DFT results

| crystal | symmetry | functional | surface energy [J/m2] |
|---|---|---|---|
| Sn2SiSe4(100) surface | #62 | r²SCAN | 0.10 |